{"compound": "orthorhombic perovskite TaNaO3", "space_group": "Pnma", "system": "ion: O, by: vacancy, directions: 1", "method": "HSE06 (on a learned potential's structures, which DFT didn't relax again where its forces were small, with any size correction from that potential's own relaxations, and in HSE06's lattice)", "remark": "here with no correction for the supercell's size", "O vacancy migration barrier along the lowest-energy path (HSE06) [eV]": 0.50}